DFT results

crystal, space group, system, theory, remark, result
homogeneous gas reaction in which Ti(CH3)Cl3 and AlH(CH3)2 swap ligands to yield TiHCl3 and Al(CH3)3, -, -, transition-state theory with Eckart tunneling on ωB97M-V//ωB97X-D3(BJ), "not checked against measurements; overstated, as the saddle lies below the reactants", log10 of the per-collision reaction probability at 100 °C in the high-pressure limit -5.8; log10 of the per-collision reaction probability at 200 °C in the high-pressure limit -5.9; log10 of the per-collision reaction probability at 300 °C in the high-pressure limit -6.0; log10 of the per-collision reaction probability at 400 °C in the high-pressure limit -6.0
"hydroxylated monoclinic HfO2(-111), with 2.3 terminal OH and 2.3 bridging OH per nm²", -, "reaction O-H* + SiBr4 → O-SiBr3* + HBr (first ligand exchange), 1.31 nm² surface cell", r2SCAN+rVV10, this method missed its lab check on barriers; a higher saddle may lie on the way; a lower path may exist, "E(TS) − E(adsorbed reactants) 1.39 eV; transition-state energy relative to the separated reactants -0.30 eV; activation barrier for the reverse reaction, starting from the adsorbed products 0.65 eV; overall energy barrier including desorption (largest rise from any state to a subsequent one) 1.39 eV"
elementary step *SiCl2N(CH3)2 → *SiClN(CH3)2 + *Cl over Sc/Si-terminated ScSi(010) (lattice parameters ordered c < a < b), -, -, harmonic transition-state theory on r2SCAN+rVV10//rev-vdW-DF2, the same calculation in rev-vdW-DF2 missed its lab check on barriers; the saddle has no imaginary mode on a rigid slab, "decadic logarithm of the forward rate coefficient in s⁻¹ at 200 °C 12.3; decadic logarithm of the forward rate coefficient in s⁻¹ at 300 °C 12.3; decadic logarithm of the forward rate coefficient in s⁻¹ at 400 °C 12.3; log10 of the site-normalized backward rate constant in s⁻¹ at unit coverages, 300 °C 6.5"
the reaction CH3N(CH2)CH3* → CH3N(CH)CH3* + H* on Al/Ru-terminated RuAl(110), -, -, rev-vdW-DF2, -, "C–H distance in the transition state, breaking bond 1.54 Å; absolute value of the transition-state imaginary frequency, frozen slab 819 1/cm; net atomic Bader charges summed over the adsorbate in the transition state -0.40 e; change in forward activation energy on including zero-point energy -0.13 eV"
hexagonal Ti, "P6_3/mmc, no. 194", Mo substituting for Ti at the unstable stacking fault for 1/3[-12-10] slip on (10-10), DFT-r2SCAN, this method probably overstates the magnetism, magnetic moment of Mo at the site nearest the fault plane 0.13 Bohr magnetons; local magnetic moment on Mo in the bulk-like region away from the fault 0.01 Bohr magnetons
clean Mo(110), -, "band of the symmetric Mo-C stretch of CH2 bonded to three Mo (mixed with the rock of CH2 bonded to three Mo; 2 modes per cell) at the reacting site after the step Me* → CH2* + H* (earlier: Me is adsorbed alone), 1.1 nm² supercell", r2SCAN+rVV10, such values missed their lab check in r2SCAN+rVV10; the product may have lower forms, intensity-weighted harmonic frequency ΣI_iω_i/ΣI_i 509 1/cm; harmonic band position after H → D exchange 424 1/cm
clean Ag(111), -, "ordered monolayer of the alcohol C10H5F17O (R-OH → RO* + ½ H2, R = 1H,1H,2H,2H-perfluorodecyl), surface density 2.32 molecules per nm², 1 in each cell", rev-vdW-DF2, -, tail gauche bond count 0 per cell; mean number of adsorbate–substrate bonds 3 per molecule; average O–Ag bond length (molecule–surface) 2.31 Å
hexagonal La2O3, P-3m1, "Fe on La's site, charge 0, spin 5/2, about C3v symmetry, nucleus: O with 5 La at 2.41 to 2.82 Å, 3.53 Å from the atom with the most spin, mean of 3 alike", DD-PBE0 on HSE06 geometries, -, isotropic ¹⁷O HFCC -0.06 MHz; anisotropic ¹⁷O hyperfine coupling constant b (A∥ = a + 2b) -0.28 MHz; ¹⁷O nuclear quadrupole coupling e²Qq/h 1.40 MHz; Voronoi spin population of the atom 0.002 electrons
"bare Si0.5Ge0.5(100), with buckled dimers (p(2×2))", -, "C atom (in CH3; bonded to 3 H, and to Si of the surface) of reacted Pt(MeCp)Me3 (split into C8H13Pt (on Ge and Si) and CH3 (on Si)), coverage 0.82 per nm²", HSE06 ΔSCF on r2SCAN+rVV10 geometries, "its lab check passed, but had no case like this; one random arrangement of the alloy; other products may be lower", "C 1s core-level binding energy (CLBE, from the surface's pre-adsorption vacuum level, aligned to one measured peak) 288.82 eV"
"rupture of the Si-O bond of Si(OH)2-O in cyclic Si(OH)2O(SiH2O)3 by H3PO4 with H3O⁺ in water, Si(OH)2O(SiH2O)3 serving as a cluster model of SiO2", -, "explicit solvation by 3 extra waters, 1 molar etchant in preassociated form, associative channel", LC-ωPBE-D3(BJ)/SMD//B3LYP-D4, this method missed its lab check; the change with temperature is unreliable, base-10 logarithm of the per-bond Eyring rate in s⁻¹ at 80 °C and a pre-associated etchant concentration of 1 mol L⁻¹ 1.6; base-10 logarithm of the per-bond Eyring rate in s⁻¹ at 160 °C and a pre-associated etchant concentration of 1 mol L⁻¹ 1.5
"a single Zn adatom on W(110), with half a layer of O in threefold hollows (2×1)", -, unreacted with the surface, DFT-PBEsol, the same calculation in r2SCAN+rVV10 missed its lab check, "atomic binding energy to the surface, referenced to the atom in vacuum (positive if bound) 1.08 eV"
amorphous Si3N4 with NH2 and NH surface densities of 4.3 and 4.3 nm⁻², -, "etch step (*N)SiF3 + HF(g) → *NH + SiF4(g) (HF breaking the last Si-N back bond; once the site has reacted with 2 HF; the site also has a dative bond to *NH2), 1.16 nm² surface cell, reaction at Si breaking its 1.73 Å bond, initial-state bond distances 1.61, 1.61, 1.63 Å (F) and 1.73, 2.15 Å (N)", RPBE//r2SCAN+rVV10, "r2SCAN+rVV10 missed its lab check on barriers; a barrierless path may exist; its edge-sharing tetrahedra may be unusually reactive; one patch of a glass that a learned potential made; one site of one small amorphous model; the saddle covers only part of the step; the surface is metastable, as it has a lower form", "E(TS) − E(adsorbed reactants) 1.53 eV; transition-state energy relative to the separated reactants 1.01 eV; Ea,rev (from adsorbed products) 1.98 eV"
amorphous 5:1:6 indium-gallium-zinc oxide, -, "O atom (bonded to 2 In and 1 Zn; 2.78 Å from the defect) at an O vacancy holding two H (charge 0; as one H on metal and a hydroxyl; the missing O was bonded to 2 In and 1 Ga; nearest metals Ga at 1.9 Å, In at 2.3 Å, In at 2.5 Å, Zn at 3.2 Å and Zn at 3.8 Å)", DFT-r2SCAN, such values missed their lab check; a learned potential made the glass; it may ionize in a larger cell, C_Q (e²qQ/h) of ¹⁷O 6.35 MHz; ηQ 0.58
anatase TiO2, "I4_1/amd, no. 141", "Cr_Ti defect, charge +2, spin 1, about Cs symmetry, nucleus: Ti with 6 O at 1.86 to 2.02 Å, 3.0 Å from the atom with the most spin, mean of 2 alike", PBEsol on HSE06 geometries, "not checked against measurements; a lower, rearranged state exists; the ground state is unsure; not a gapped ground state in this method", e²qQ/h of ⁴⁷Ti 12.3 MHz
amorphous SiO2 with 4.1 × 10¹⁴ OH groups/cm², -, "reaction O-H* + SiH3(NsBu2) → O-SiH3* + HNsBu2 (first ligand exchange; NsBu2 = di-sec-butylamido), 1.45 nm² surface cell", RPBE//r2SCAN+rVV10, not checked against measurements; one patch of a glass that a learned potential made, "binding energy of the reactant to the surface (negative if bound) 0.31 eV; overall reaction energy ΔE (isolated reactants → isolated products) -0.77 eV; energy of reaction ΔEr at the most favourable site studied (reactants and products both separated) -0.80 eV; reaction energy ΔEr before product desorption, referenced to the separated reactants 0.02 eV; E_des of the gas-phase product -0.79 eV"
V_N near the Si3N4/Si(111) interface, -, "a-Si3N4 side, 5.4 Å from interface 1, site with 3 Si nearest neighbors", DFT-HSE06, one site in one model; the defect moves or rebonds away from this site; this method missed its lab check, "defect level (+1/-1) above EV of silicon 0.58 eV; EC − Et (+1/-1, Si) 0.54 eV; defect level (+1/-1) above EV of a-Si3N4 2.05 eV; separation between the amorphous Si3N4 conduction-band edge and the +1/-1 trap level, EC − Et 2.40 eV"